HSE06@PBE gives WO3 (Pm-3m) (-4.5% axial strain along [001] at fixed cross-section) a calculated band gap of 2.10 eV. Experiment gives unstrained WO3 (P21/c) a band gap of 2.75 eV.
HSE06 predicts that HgCd2S2Se (P3m1) ((0001) biaxial strain, ε = -2.4%) has a calculated band gap of 1.14 eV.